First-principles data

Calculations on an O atom (bonded to 1 Ga and 2 Zn at 1.88 to 1.89 Å) in amorphous Ga-Zn oxide (Ga:Zn = 1:2) (defect-free, quenched sample 6) with HSE06 on r2SCAN geometries (remark: such values missed their lab check; a learned potential made the glass; the sign means little, as η is near 1) yield a quadrupole coupling C_Q of ¹⁷O of 3.81 MHz. Calculations on an O atom (bonded to 3 In and 1 Zn at 2.02 to 2.18 Å) in In-Ga-Zn oxide (amorphous, 2:1:2 metal atomic ratio) (defect-free, quenched sample 7) with HSE06 on r2SCAN geometries (remark: such values missed their lab check; a learned potential made the glass) yield a quadrupole coupling C_Q of ¹⁷O of 1.93 MHz. Calculations on an O atom (bonded to 4 Zn at 1.96 to 2.03 Å) (the higher in coupling of 2 such) in amorphous ternary oxide containing gallium and zinc in a mole ratio of 1 to 5 (defect-free, quenched sample 3) with HSE06 on r2SCAN geometries (remark: such values missed their lab check; a learned potential made the glass) yield a quadrupole coupling C_Q of ¹⁷O of 2.77 MHz. Calculations on an O atom (bonded to 3 Ga; 3.01 Å from the defect) at an O vacancy (charge 0; the missing O was bonded to 3 Ga; nearest metals Ga at 1.7 Å, Ga at 2.2 Å, Ga at 2.2 Å, Ga at 3.4 Å and Ga at 3.5 Å) in amorphous In-Ga oxide (In:Ga = 1:5) with LAK on r2SCAN geometries (remark: such values missed their lab check; a learned potential made the glass; includes a lasting rearrangement of the glass) yield a quadrupole coupling C_Q of ¹⁷O of 4.31 MHz. Calculations on an O atom (bonded to 1 In, 1 Ga and 1 Zn; 3.44 Å from the defect) at an O vacancy with one H 2.0 Å away (charge -1; as H on metal; the missing O was bonded to 1 In and 2 Ga; the metals nearest to the vacant site are Ga at 1.5 Å, In at 1.6 Å, Ga at 2.3 Å, Ga at 3.3 Å and Zn at 3.6 Å) in amorphous In-Ga-Zn oxide (In:Ga:Zn = 1:4:1) with r²SCAN (remark: such values missed their lab check; a learned potential made the glass; metals trap two of the electrons, and in HSE06 such forms are almost never as stable as charge +1) yield a quadrupole coupling C_Q of ¹⁷O of 3.96 MHz and a field-gradient asymmetry η of 0.53. With LAK on r2SCAN geometries, we obtain for an O atom (bonded to 2 In and 1 Ga; 2.91 Å from the defect) at interstitial H (charge -1; as H on metal; nearest metals In at 1.8 Å, In at 2.3 Å, Ga at 2.5 Å, In at 3.2 Å and Ga at 3.5 Å) in amorphous ternary oxide containing indium and gallium in a mole ratio of 2 to 1 (remark: such values missed their lab check; a learned potential made the glass; usually not the lowest form at this charge; the sign means little, as η is near 1) a quadrupole coupling C_Q of ¹⁷O of -5.78 MHz. With LAK on r2SCAN geometries, we obtain for an O atom (bonded to 2 In and 1 Zn; 3.06 Å from the defect) at an O vacancy with one H 2.5 Å away (charge -1; as H on metal; the missing O was bonded to 3 In and 1 Zn; the metals nearest to the vacant site are In at 1.6 Å, In at 1.8 Å, Zn at 2.7 Å, In at 2.7 Å and In at 3.3 Å) in amorphous In-Ga-Zn oxide (In:Ga:Zn = 5:1:3) (remark: such values missed their lab check; a learned potential made the glass; metals trap two of the electrons, and in HSE06 such forms are almost never as stable as charge +1) a quadrupole coupling C_Q of ¹⁷O of 4.13 MHz. Calculations on an O atom (of a hydroxyl; neighbours Zn at 1.96 Å (which has 4 O), Zn at 2.01 Å (4 O); H at 0.969 Å; 0.97 Å from the defect) at interstitial H (charge -1; as a hydroxyl; nearest metals Ga at 2.3 Å, Zn at 2.3 Å, Zn at 2.6 Å, Zn at 2.7 Å and Zn at 2.8 Å) in In-Ga-Zn oxide (amorphous, 1:3:6 metal atomic ratio) with LAK on r2SCAN geometries (remark: such values missed their lab check; a learned potential made the glass; metals trap two of the electrons, and in HSE06 such forms are almost never as stable as charge +1) yield a quadrupole coupling C_Q of ¹⁷O of -6.29 MHz and a field-gradient asymmetry η of 0.42. Calculations on an O atom (bonded to 1 In, 1 Ga and 1 Zn; 2.93 Å from the defect) at interstitial H (charge -1; as H on metal; nearest metals Zn at 1.6 Å, Zn at 1.7 Å, Ga at 2.5 Å, Zn at 2.5 Å and Ga at 3.0 Å) in In-Ga-Zn oxide (amorphous, 2:1:3 metal atomic ratio) with HSE06 on r2SCAN geometries (remark: such values missed their lab check; a learned potential made the glass; usually not the lowest form at this charge) yield a quadrupole coupling C_Q of ¹⁷O of -6.22 MHz. With HSE06 on r2SCAN geometries, we obtain for an O atom (bonded to 2 Ga and 1 Zn; 3.19 Å from the defect) at interstitial H (charge +1; as a hydroxyl; nearest metals Ga at 2.3 Å, Ga at 2.5 Å, Ga at 2.5 Å, Ga at 2.7 Å and Zn at 2.8 Å) in amorphous ternary oxide containing gallium and zinc in a mole ratio of 2 to 1 (remark: such values missed their lab check; a learned potential made the glass; includes a lasting rearrangement of the glass) a quadrupole coupling C_Q of ¹⁷O of 4.16 MHz. Calculations on an O atom (bonded to 3 In and 1 Ga; 3.51 Å from the defect) at interstitial H (charge -1; as a hydroxyl; nearest metals Ga at 2.5 Å, In at 2.7 Å, Ga at 2.7 Å, In at 2.9 Å and Ga at 3.1 Å) in In-Ga-Zn oxide (amorphous, 3:1:1 metal atomic ratio) with HSE06 on r2SCAN geometries (remark: such values missed their lab check; a learned potential made the glass; it may ionize in a larger cell; metals trap two of the electrons, and in HSE06 such forms are almost never as stable as charge +1; includes a lasting rearrangement of the glass) yield a quadrupole coupling C_Q of ¹⁷O of 4.34 MHz. With HSE06 on r2SCAN geometries, we obtain for an O atom (bonded to 1 In and 3 Zn at 2.00 to 2.31 Å) in amorphous In-Zn oxide (In:Zn = 1:3) (defect-free, quenched sample 6) (remark: such values missed their lab check; a learned potential made the glass) a quadrupole coupling C_Q of ¹⁷O of -2.92 MHz. Calculations on an O atom (bonded to 1 In, 1 Ga and 1 Zn; 3.38 Å from the defect) at interstitial H (charge -1; as a hydroxyl; nearest metals In at 2.5 Å, Zn at 2.7 Å, Zn at 2.7 Å, In at 3.6 Å and Ga at 3.6 Å) in a-InGaZnO4 (low density, 4.75 g/cc) with r²SCAN (remark: such values missed their lab check; a learned potential made the glass; metals trap two of the electrons, and in HSE06 such forms are almost never as stable as charge +1) yield a quadrupole coupling C_Q of ¹⁷O of 5.87 MHz and a field-gradient asymmetry η of 0.37. With HSE06 on r2SCAN geometries, we obtain for an O atom (neighbours Ga at 1.85 Å (which has 4 O), Ga at 1.90 Å (4 O), Zn at 2.19 Å (5 O), Ga at 2.26 Å (5 O); 3.11 Å from the defect) at an O vacancy with one H 3.9 Å away (charge -1; as H on metal; the missing O was bonded to 1 Ga and 3 Zn; the metals nearest to the vacant site are Ga at 1.6 Å, Zn at 1.6 Å, Ga at 2.0 Å, Ga at 3.2 Å and Ga at 3.3 Å) in In-Ga-Zn oxide (amorphous, 1:3:2 metal atomic ratio) (remark: such values missed their lab check; a learned potential made the glass; it may ionize in a larger cell; metals trap two of the electrons, and in HSE06 such forms are almost never as stable as charge +1) a quadrupole coupling C_Q of ¹⁷O of 4.48 MHz and a field-gradient asymmetry η of 0.74. Calculations on an O atom (bonded to 2 Ga at 1.79 to 1.87 Å) in In-Ga-Zn oxide (amorphous, 1:2:1 metal atomic ratio) (defect-free, quenched sample 5) with HSE06 on r2SCAN geometries (remark: such values missed their lab check; a learned potential made the glass) yield a quadrupole coupling C_Q of ¹⁷O of -5.62 MHz. Calculations on an O atom (bonded to 1 In, 1 Ga and 2 Zn; 3.18 Å from the defect) at an O vacancy holding one H (charge -1; as H on metal; the missing O was bonded to 1 In, 1 Ga and 2 Zn; nearest metals Ga at 1.7 Å, Zn at 1.9 Å, Zn at 1.9 Å, In at 2.6 Å and Ga at 3.2 Å) in In-Ga-Zn oxide (amorphous, 4:2:3 metal atomic ratio) with r²SCAN (remark: such values missed their lab check; a learned potential made the glass; metals trap two of the electrons, and in HSE06 such forms are almost never as stable as charge +1) yield a quadrupole coupling C_Q of ¹⁷O of 3.36 MHz and a field-gradient asymmetry η of 0.57. Calculations on an O atom (bonded to 3 In; 2.55 Å from the defect) at an O vacancy holding one H (charge +1; as H on metal; the missing O was bonded to 4 In; nearest metals In at 2.1 Å, In at 2.2 Å, In at 2.2 Å, In at 2.4 Å and In at 3.8 Å) in amorphous ternary oxide containing indium and zinc in a mole ratio of 5 to 1 with HSE06 on r2SCAN geometries (remark: such values missed their lab check; a learned potential made the glass; includes a lasting rearrangement of the glass) yield a quadrupole coupling C_Q of ¹⁷O of 5.89 MHz. Calculations on an O atom (neighbours Ga at 1.86 Å (which has 4 O), Zn at 1.93 Å (4 O), In at 2.13 Å (3 O); 2.64 Å from the defect) at an O vacancy (charge 0; the missing O was bonded to 1 In and 2 Zn; nearest metals Zn at 1.6 Å, Zn at 1.7 Å, In at 1.8 Å, Zn at 2.8 Å and In at 3.0 Å) in In-Ga-Zn oxide (amorphous, 1:1:4 metal atomic ratio) with LAK on r2SCAN geometries (remark: such values missed their lab check; a learned potential made the glass) yield a quadrupole coupling C_Q of ¹⁷O of 3.91 MHz and a field-gradient asymmetry η of 0.75. With HSE06 on r2SCAN geometries, we obtain for an O atom (bonded to 2 In, 1 Ga and 1 Zn; 2.63 Å from the defect) at interstitial H (charge -1; as a hydroxyl; nearest metals In at 2.6 Å, In at 2.6 Å, In at 2.6 Å, Ga at 2.7 Å and Zn at 2.9 Å) in In-Ga-Zn oxide (amorphous, 5:1:6 metal atomic ratio) (remark: such values missed their lab check; a learned potential made the glass; it may ionize in a larger cell; metals trap two of the electrons, and in HSE06 such forms are almost never as stable as charge +1; includes a lasting rearrangement of the glass) a quadrupole coupling C_Q of ¹⁷O of 3.71 MHz. With r²SCAN, we obtain for an O atom (bonded to 4 Zn; 2.88 Å from the defect) at an O vacancy holding one H (charge -1; as H on metal; the missing O was bonded to 2 Ga and 2 Zn; nearest metals Ga at 1.1 Å, Ga at 1.7 Å, Zn at 2.3 Å, Zn at 2.4 Å and Zn at 3.5 Å) in amorphous ternary oxide containing gallium and zinc in a mole ratio of 1 to 1 (remark: such values missed their lab check; a learned potential made the glass; metals trap two of the electrons; the sign means little, as η is near 1) a quadrupole coupling C_Q of ¹⁷O of 2.80 MHz and a field-gradient asymmetry η of 0.91. Calculations on an O atom (bonded to 1 In, 1 Ga and 1 Zn; 3.00 Å from the defect) at an O vacancy (charge +2; the missing O was bonded to 2 In and 1 Ga; nearest metals In at 2.3 Å, In at 2.3 Å, Ga at 3.2 Å, Ga at 3.3 Å and Ga at 3.3 Å) in amorphous In-Ga-Zn oxide (In:Ga:Zn = 1:1:2) with LAK on r2SCAN geometries (remark: such values missed their lab check; a learned potential made the glass; includes a lasting rearrangement of the glass) yield a quadrupole coupling C_Q of ¹⁷O of 4.67 MHz. Calculations on an O atom (bonded to 3 In at 2.06 to 2.15 Å) in In-Ga-Zn oxide (amorphous, 10:1:1 metal atomic ratio) (defect-free, quenched sample 5) with r²SCAN (remark: such values missed their lab check; a learned potential made the glass) yield a quadrupole coupling C_Q of ¹⁷O of 5.39 MHz and a field-gradient asymmetry η of 0.22. With r²SCAN, we obtain for an O atom (bonded to 1 Ga and 2 Zn; 3.26 Å from the defect) at an O vacancy with one H 2.4 Å away (charge -1; as H on metal; the missing O was bonded to 2 Ga and 1 Zn; the metals nearest to the vacant site are Ga at 1.5 Å, Zn at 1.7 Å, Ga at 2.1 Å, Ga at 2.6 Å and Ga at 2.9 Å) in amorphous ternary oxide containing gallium and zinc in a mole ratio of 5 to 1 (remark: such values missed their lab check; a learned potential made the glass; metals trap two of the electrons) a quadrupole coupling C_Q of ¹⁷O of 5.02 MHz and a field-gradient asymmetry η of 0.50. Calculations on an O atom (bonded to 1 In and 3 Zn; 3.62 Å from the defect) at an O vacancy (charge 0; the missing O was bonded to 4 Zn; nearest metals Zn at 1.6 Å, Zn at 1.8 Å, Zn at 1.8 Å, Zn at 2.2 Å and Zn at 2.7 Å) in amorphous ternary oxide containing indium and zinc in a mole ratio of 1 to 5 with LAK on r2SCAN geometries (remark: such values missed their lab check; a learned potential made the glass; it may ionize in a larger cell) yield a quadrupole coupling C_Q of ¹⁷O of 2.35 MHz. Calculations on an O atom (bonded to 3 In at 2.04 to 2.22 Å) in In-Ga-Zn oxide (amorphous, 4:1:1 metal atomic ratio) (defect-free, quenched sample 7) with HSE06 on r2SCAN geometries (remark: such values missed their lab check; a learned potential made the glass) yield a quadrupole coupling C_Q of ¹⁷O of 5.40 MHz. With r²SCAN, we obtain for an O atom (bonded to 1 In and 2 Ga; 3.23 Å from the defect) (the lower in coupling of 2 such) at an O vacancy (charge 0; the missing O was bonded to 3 Ga; nearest metals Ga at 1.5 Å, Ga at 1.6 Å, Ga at 2.6 Å, In at 3.1 Å and Ga at 3.4 Å) in amorphous ternary oxide containing indium and gallium in a mole ratio of 1 to 2 (remark: such values missed their lab check; a learned potential made the glass) a quadrupole coupling C_Q of ¹⁷O of 4.34 MHz and a field-gradient asymmetry η of 0.67. With HSE06 on r2SCAN geometries, we obtain for an O atom (bonded to 3 In and 2 Zn; 3.69 Å from the defect) at interstitial H (charge -1; as a hydroxyl; nearest metals Ga at 2.3 Å, Zn at 2.6 Å, In at 2.7 Å, Ga at 2.7 Å and Ga at 3.0 Å) in In-Ga-Zn oxide (amorphous, 3:2:1 metal atomic ratio) (remark: such values missed their lab check; a learned potential made the glass; it may ionize in a larger cell; metals trap two of the electrons, and in HSE06 such forms are almost never as stable as charge +1; the sign means little, as η is near 1) a quadrupole coupling C_Q of ¹⁷O of 1.22 MHz. Calculations on an O atom (bonded to 2 In and 2 Zn; 2.99 Å from the defect) at an O vacancy holding one H (charge -1; as H on metal; the missing O was bonded to 1 In and 3 Zn; nearest metals Zn at 2.2 Å, Zn at 2.2 Å, Zn at 2.2 Å, In at 2.3 Å and Zn at 2.7 Å) in amorphous ternary oxide containing indium and zinc in a mole ratio of 1 to 1 with HSE06 on r2SCAN geometries (remark: such values missed their lab check; a learned potential made the glass; it may ionize in a larger cell; metals trap two of the electrons, and in HSE06 such forms are almost never as stable as charge +1) yield a quadrupole coupling C_Q of ¹⁷O of 0.81 MHz. Calculations on an O atom (bonded to 3 Ga; 3.63 Å from the defect) at interstitial H (charge +1; as a hydroxyl; nearest metals Ga at 2.4 Å, Ga at 2.5 Å, Ga at 2.7 Å, Ga at 3.0 Å and Ga at 3.5 Å) in Ga2O3 in the amorphous state with LAK on r2SCAN geometries (remark: such values missed their lab check; a learned potential made the glass; includes a lasting rearrangement of the glass) yield a quadrupole coupling C_Q of ¹⁷O of 5.08 MHz. With HSE06 on r2SCAN geometries, we obtain for an O atom (bonded to 3 In and 1 Zn; 2.26 Å from the defect) at interstitial H (charge -1; as a hydroxyl; nearest metals Zn at 2.4 Å, Zn at 2.5 Å, Zn at 2.5 Å, Zn at 2.6 Å and In at 3.0 Å) in amorphous ternary oxide containing indium and zinc in a mole ratio of 2 to 1 (remark: such values missed their lab check; a learned potential made the glass; it may ionize in a larger cell; metals trap two of the electrons, and in HSE06 such forms are almost never as stable as charge +1) a quadrupole coupling C_Q of ¹⁷O of 4.89 MHz. Calculations on an O atom (bonded to 2 In and 2 Zn; 3.76 Å from the defect) at interstitial H (charge -1; as H on metal; nearest metals Zn at 1.6 Å, In at 2.2 Å, Zn at 2.4 Å, Zn at 3.1 Å and In at 3.3 Å) in amorphous In-Zn oxide (In:Zn = 1:2) with r²SCAN (remark: such values missed their lab check; a learned potential made the glass; usually not the lowest form at this charge) yield a quadrupole coupling C_Q of ¹⁷O of 2.18 MHz and a field-gradient asymmetry η of 0.82.